Simulation summary

CuAu-type CuInS2 (+0.5% [110] uniaxial strain) was studied in HSE06, where its E_onset (α = 10 μm⁻¹) equals 2.881 eV, its power reflection coefficient at 589 nm equals 20.02 %, its 589 nm refractive index equals 2.607, its imaginary refractive index (589 nm) equals 0.168, its 193 nm refractive index equals 2.420 and its imaginary refractive index (193 nm) equals 1.416. In the lab, unstrained CuInS2 (chalcopyrite, I-42d) shows a refractive index of 2.6.